Calculated properties

[rev-vdW-DF2] CH₂C(O)CHC(CH₂)O + O → CH₂C(O)CHC(CH)O + OH reaction with all species adsorbed on Ru(0001): C-H distance in the transition state (breaking bond) = 1.56 Å, H-O distance in the transition state (forming bond) = 1.12 Å, magnitude of the transition state's imaginary frequency (rigid slab) = 853 cm-1, net Bader charge on the adsorbate in the transition state = -1.74 e, zero-point correction to the forward barrier = -0.18 eV